DFT-PBE gives Fe4NbSc in P-6m2 a formation enthalpy of -0.19 eV per atom.